Computed values

At the r2SCAN meta-GGA level, a Ga atom (bonded to 4 O; 2.83 Å from the defect) at interstitial H (charge +1; as a hydroxyl; nearest metals Ga at 2.4 Å, Ga at 2.5 Å, Ga at 2.6 Å, Ga at 2.8 Å and Ga at 3.1 Å) in amorphous In-Ga-O with In:Ga = 1:5 (remark: such values missed their lab check; a learned potential made the glass; includes a lasting rearrangement of the glass) shows a quadrupole coupling C_Q of ⁷¹Ga of 16.9 MHz and a field-gradient asymmetry η of 0.47.

At the HSE06 hybrid DFT level, a complex of a C atom occupying an Al lattice site and a Zn atom occupying an Al lattice site in α-Al2O3 (R-3c) (charge +1, spin 1/2, about C1 symmetry) shows a net spin on all the Al atoms of -0.01 electrons, a net spin on all the C atoms of 0.00 electrons, a net spin on all the O atoms of 1.00 electrons and a net spin on all the Zn atoms of 0.02 electrons.

According to rev-vdW-DF2, the band of the O-H stretch of weakly hydrogen-bonded OH bonded to Si (one mode per cell) at the reacting site before the step O-HfBr3* + H2S → O-HfBr2(SH)* + HBr (earlier: HfBr4 binds at O-H and loses Br as HBr) on OH-terminated α-cristobalite SiO2(101) with 4.9 single Si-OH groups per nm² (1.6 nm² cell) (remark: not checked against measurements) has an infrared intensity (per cell, field normal to the surface) of 130 km/mol.

According to LDA on PBEsol geometries, Ta60C15N25 in amorphous form (melt-quenched) (remark: a learned potential made the glass) has a density of states at the Fermi level of 0.41 states/(eV atom).

At the r²SCAN+rVV10 with HSE06 band edges level, the P interstitial in ordered Mg0.75Cd0.25Te (P-43m) (an ordered alloy) (remark: a lower state may be missing) shows a lowest stable charge of -1 e.

According to r²SCAN on r²SCAN+rVV10 geometries, an N atom (bonded to 2 C and Hf; one of 2 alike) of intact adsorbed Hf(NMe2)4 on fluorinated monoclinic HfO2(001), with 7.6 bridging F per nm² (coverage 0.95 per nm²) (remark: one of several forms of this termination; the surface is metastable, as it has a lower form) has a Bader charge of N (ground state) of -1.29 e, a Bader charge of N (with the core hole, counting its charge) of -1.19 e, an adsorbate's gain of Bader electrons with the core hole (which overstates the charge transfer) of 0.16 and a range of the initial-state N 1s shifts over the like atoms (highest less lowest) of 0.23 eV.

According to DD-PBE0 on HSE06 geometries, a complex of a Ca atom occupying an Y lattice site and a N atom occupying an O lattice site in cubic Y2O3 (Ia-3) (charge -1, spin 1/2, on the Y site with 6 O at a mean 2.28 Å, about C1 symmetry, nucleus: Y with 5 O at 2.25 to 2.37 Å and 1 N at 2.30 Å, 2.3 Å from the atom with the most spin) has a net spin on the atom (in its Voronoi cell) of -0.002 electrons.

At the HSE06 on r²SCAN geometries level, an O atom (bonded to 3 Ga; 1.66 Å from the defect) at an O vacancy with one H 3.4 Å away (charge +1; as H on metal; the missing O was bonded to 2 Ga and 1 Zn; the metals nearest to the vacant site are Ga at 1.7 Å, Ga at 2.0 Å, Zn at 2.1 Å, Ga at 3.3 Å and Zn at 3.4 Å) in amorphous Ga-Zn oxide (Ga:Zn = 2:1) (remark: such values missed their lab check; a learned potential made the glass) shows a quadrupole coupling C_Q of ¹⁷O of 7.25 MHz.

At the ωB97M-V//r²SCAN+rVV10 with a CCSD(T) cluster correction level, the etch step (*N)2(*NH)Si(NH2) + HCl(g) → (*N)2(*NH)SiCl + NH3(g) (HCl replacing NH2) on β-Si3N4(0001) with 6.0 NH2 and 6.0 NH per nm² (1.50 nm² cell) (remark: r2SCAN+rVV10 missed its lab check on barriers; a higher saddle may lie on the way; the saddle covers only a later part of the step) shows an activation barrier (from the adsorbed state) of 1.82 eV, a transition-state energy (relative to the separated reactants) of 0.90 eV and an overall barrier (largest rise from any state to a later one, desorption included) of 1.82 eV.

At the r²SCAN+rVV10 level, the band of the bend of OH bonded to Ga and In (the highest in wavenumber of 4 such; one mode per cell) at the reacting site before the step O-H* + WF6 → O-WF5* + HF on amorphous InGaZnO4 with 6.9 OH per nm² (1.2 nm² cell) (remark: such values missed their lab check in r2SCAN+rVV10; one small patch, and a learned potential made the glass) shows a harmonic wavenumber of 1052 cm-1 and a harmonic wavenumber with D in place of H of 778 cm-1.

At the r²SCAN + one-dimensional multiphonon theory with HSE06 coupling level, a complex of an O atom occupying a N lattice site and a N monovacancy in GaN (net spin 1 μB at charge +1 and 0 μB at charge 0) (remark: such values missed their lab check badly, and real capture can be far faster) shows a direct multiphonon capture cross-section at 300 K (electron capture at charge +1) of 5.3e-15 cm².

According to HSE06 hybrid DFT, a Fe atom occupying a B lattice site in Al7BN8 (Cm) (an ordered alloy) (remark: this method missed its lab check on levels) has an emission width at 300 K (hole capture at charge -1) of 0.61 eV.

According to RPBE//rev-vdW-DF2, the reaction Ti(N(CH3)2)2Cl2* → Ti(CH3NCH2)(N(CH3)2)Cl2* + H* on Si/Ti-terminated C54-TiSi2(131) (axes a < b < c) (remark: this method puts whole depositions too far uphill) has a reaction energy (each species adsorbed separately) of 0.04 eV.

At the binary-encounter-Bethe (BEB) theory on Hartree-Fock orbitals with an ωB97M-V threshold level, gaseous Pt(OAc) (name: (acetato)platinum) (remark: not checked against measurements; its ionization threshold is unsure) shows a total electron-impact ionization cross section at 10 eV of 0.172 Å², a total electron-impact ionization cross section at 12 eV of 0.676 Å² and a total electron-impact ionization cross section at 15 eV of 2.04 Å².

At the transition-state theory on r²SCAN+rVV10 level, the reaction Zn-O + CH3OH → Zn-OCH3 + H-O of one molecule with one Zn-O bond in vitreous Zn2SiO4 (at one 1.97 Å bond picked as typical, with the attacked Zn bonded to 4 O, and the leaving O to 1 Si and 2 Zn at angles of 117° and 130° to the bond) (remark: not checked against measurements; a learned potential made the glass; other bonds change too; may be several orders of magnitude too high; the search is unsure in glasses with a metal; rough, as the saddle's unstable mode wasn't resolved; leaves out any barrier to the bond's final parting; includes a lasting rearrangement of the glass; no tunnelling or back reaction) shows a log10 of the rate per bond in s⁻¹ (in equilibrium with the gas at 1 bar, 25 °C) of -36.4.

According to r2SCAN meta-GGA, (Mg, Nb):ZrO2, antipolar orthorhombic Pbca, Mg/(all cations) = 6.25%, Nb/(all cations) = 12.5% (stress-free, one quasi-random Zr26Nb4Mg2O64 cell) (remark: not checked against measurements) has a shortest edge of the pseudocubic cell of 5.016 Å, a middle edge of the pseudocubic cell of 5.076 Å and a longest edge of the pseudocubic cell of 5.241 Å.

At the r2SCAN meta-GGA level, GaAlAs2 (P-4m2) at a substitutional Si doping level of 1.4×10²¹/cm³ (12.5% of Ga positions) (ordered alloy, periodic array of neutral dopants, at the undoped r2SCAN lattice, no spin-orbit coupling) (remark: the same calculation in HSE06 missed its lab check) shows a calculated change in the band gap (undoped host with as many electrons in jellium) of -0.006 eV.

At the ωB97X-D3(BJ) level, the Nb(CH3)3Cl2···CH3OH precursor complex on the gas-phase protolysis pathway to Nb(CH3O)(CH3)2Cl2 + CH4 (singlet) shows a Nb-C distance (bond that the reaction breaks) of 2.16 Å, a Nb-C Mayer bond order (bond that the reaction breaks) of 1.08, a H-O distance (bond that the reaction breaks) of 0.96 Å, a H-O Mayer bond order (bond that the reaction breaks) of 0.95, a Nb-O distance (bond that the reaction forms) of 2.53 Å and a Nb-O Mayer bond order (bond that the reaction forms) of 0.21.

At the r²SCAN+rVV10 level, the etch step *Al + *OH + HCl(g) + H2O(g) → *Al-Cl + H2O(g) + H2O(g) (HCl turning OH into H2O, with H2O as the proton's relay) on AlN(10-10), with one OH on each top Al and one H on each top N (0.93 nm² cell) (remark: the surface is metastable, as it has a lower form) shows a change in the cell's outward dipole (after the step, with any gaseous product gone, from the surface before the step) of -0.17 e Å.

According to ωB97X-D3(BJ), the reactant complex (RC) for the ligand-exchange reaction Zr(CH3)2Cl2 + Al(CH3)3 → Zr(CH3)3Cl + Al(CH3)2Cl in the gas phase (singlet) has a Al-Cl distance (bond that the reaction forms) of 4.40 Å and a Al-Cl Mayer bond order (bond that the reaction forms) of 0.00.

According to transition-state theory with Eckart tunneling on PBE0-D3(BJ)//ωB97X-D3(BJ), the gas-phase protolysis WH2Cp2 + CH3SH → WH(CH3S)Cp2 + H2 (remark: the same calculation in ωB97M-V missed its lab check on rates) has a log10 of the rate constant in cm³ molecule⁻¹ s⁻¹ (100 °C, high-pressure limit) of -41.8, a log10 of the rate constant in cm³ molecule⁻¹ s⁻¹ (200 °C, high-pressure limit) of -35.9, a log10 of the rate constant in cm³ molecule⁻¹ s⁻¹ (300 °C, high-pressure limit) of -32.1 and a log10 of the rate constant in cm³ molecule⁻¹ s⁻¹ (400 °C, high-pressure limit) of -29.3.

At the r²SCAN+rVV10 level, a free-standing ZrO2 slab (parent phase: monoclinic P21/c, orientation: (001), cation layers: 6) (2×1 cell, bare, doped with 1 Al for Zr and 1 F for O per 54 Å² cell, dopants in the middle layers) (remark: not checked against measurements) shows a solution energy (taking up corundum and HF and giving off monoclinic ZrO2 and H2O) of 0.219 eV per Al and a magnitude of the change on doping in the vacuum-level step of 0.12 eV.

At the G0W0@ωB97X-D3(BJ)//ωB97X-D3(BJ) level, gaseous RhCp(C2Me2) (name: (2-butyne)(cyclopentadienyl)rhodium) (remark: not checked against measurements) shows a binding energy of occupied level 19 (counted from the highest, with levels of like energy grouped) of 21.3 eV, a binding energy of occupied level 20 (counted from the highest, with levels of like energy grouped) of 22.6 eV, a binding energy of occupied level 21 (counted from the highest, with levels of like energy grouped) of 23.1 eV, a binding energy of occupied level 22 (counted from the highest, with levels of like energy grouped) of 24.4 eV and a binding energy of occupied level 23 (counted from the highest, with levels of like energy grouped) of 27.1 eV.

At the optB88-vdW//rev-vdW-DF2 level, the reaction C2H5* → C2H4* + H* on Al-terminated Al3Ta(110) precovered with 4.3 C2H5 per nm² (1.4 nm² cell) (remark: the same calculation in rev-vdW-DF2 missed its lab check on clean surfaces' barriers; it binds differently on the clean surface) shows an energy of the transition state less that on the clean surface, both relative to the gas of 0.34 eV.

According to r²SCAN+rVV10, an unsupported (001) nanosheet comprising 6 cationic layers of orthorhombic Pca21-ZrO2 (polar axis c, 1×2 cell, with 2 × (OH⁻ added on the positive face and H⁺ added on the negative face), doped with 1 Y for Zr and 1 interstitial H per 53 Å² cell, dopants in the middle layers) (remark: not checked against measurements) has a mean effective coordination number of Y of 7.7, a mean bond length of Y of 2.326 Å, a mean Bader charge of Y of 2.26 e, a shortest distance from Y to H of 3.12 Å and a mean change in the bond vectors far from the dopants of 0.12 Å.

According to r²SCAN+rVV10, P21/c HfO2 with 6.25% of the cations replaced by Y and 6.25% by V (stress-free, one quasi-random Hf28Y2V2O64 cell) has a mean static permittivity (at fixed strain) of 19.8, a lowest principal static permittivity (at fixed strain) of 15.2, a middle principal static permittivity (at fixed strain) of 21.3 and a highest principal static permittivity (at fixed strain) of 23.0.

According to rev-vdW-DF2, the reaction MoHCp(CO)3* → MoHCp(CO)2* + CO* on Mo(110) precovered with 11.4 O per nm² (1.75 nm² cell) (remark: the layer has a lower arrangement that the search missed) has a Mo-C distance in the transition state (breaking bond) of 2.77 Å, a magnitude of the transition state's imaginary frequency (rigid slab) of 12 cm-1, a net Bader charge on the adsorbate in the transition state of -1.20 e and a zero-point correction to the forward barrier of 0.00 eV.

According to transition-state theory on HSE06-D3(BJ)//r²SCAN+rVV10 with a ωB97M-V cluster correction, the reaction Ge-H* + WF6 → Ge-F* + WHF5 (ligand's swap with surface hydrogen) on germanium (100)-(2×1) surface, dimer dangling bonds each saturated by one H (1.28 nm² cell) (remark: not checked against measurements; a higher saddle may lie on the way; the products lie above the transition state) has a log10 of the rate constant of crossing the barrier in s⁻¹ (from the adsorbed state, 300 °C) of 2.2 and a log10 of the rate constant of crossing the barrier in s⁻¹ (from the adsorbed state, 400 °C) of 3.6.

According to r²SCAN ΔSCF on r²SCAN+rVV10 geometries, an O atom (in C2H7GaNO; bonded to H and Ga) of the adsorbed product of the step O-Ga(NMe2)2* + H2O → O-Ga(NMe2)(OH)* + HNMe2 (earlier: Ga(NMe2)3 monomer binds at O-H and loses NMe2 as HNMe2) on hydroxylated wurtzite ZnO(0001), with 5.6 bridging OH per nm² (coverage 0.92 per nm²) (remark: its lab check passed, but had no case like this; the slab has an unscreened polarization field; the slab's own field lowers the top's lines by roughly 0.2 eV against the substrate's; the product may have lower forms) has a core-level O 1s binding energy (from the vacuum level of the adsorbate-free surface, calibrated to one measured line) of 534.37 eV, a core-level O 1s binding-energy shift (relative to the substrate's own line) of 1.09 eV and an initial-state part of the O 1s shift (relative to the substrate's own line) of -0.67 eV.

At the r2SCAN meta-GGA level, an O atom (bonded to 1 In, 2 Ga and 1 Zn; 2.62 Å from the defect) at an O vacancy with two H 2.2 and 4.7 Å away (charge +2; as one H on metal and a hydroxyl; the missing O was bonded to 2 In, 1 Ga and 1 Zn; the metals nearest to the vacant site are Zn at 2.0 Å, Ga at 2.1 Å, In at 2.5 Å, In at 2.9 Å and Ga at 3.2 Å) in amorphous mixed oxide of indium, gallium and zinc in the atomic proportions 1:2:1 (remark: such values missed their lab check; a learned potential made the glass) shows a quadrupole coupling C_Q of ¹⁷O of 2.96 MHz and a field-gradient asymmetry η of 0.82.

According to r2SCAN meta-GGA, a complex of Pt on a lattice site and Sb on a lattice site in Si (net spin 1 μB at charge 0 and 0 μB at charge -1) (remark: the spin is unsure; the carrier changes its orbital on the way; such barriers missed their lab check, and real ones can be far lower) has a classical capture barrier from the configuration-coordinate curves (electron capture at charge 0) of 0.04 eV, a Marcus capture barrier (electron capture at charge 0) of 0.02 eV and a Marcus capture barrier (hole capture at charge -1) of 0.62 eV.

At the optB86b-vdW level, two parallel MoSi2N4 layers sliding from AbBcBbA BcCaCcB to AbBcBbA CaAbAaC registry (at +4% biaxial strain, sites lettered from the bottom, anions in capitals) (remark: the same calculation in r2SCAN+rVV10 missed its lab check) shows a width of a shear domain wall (Frenkel-Kontorova model) of 6.11 nm.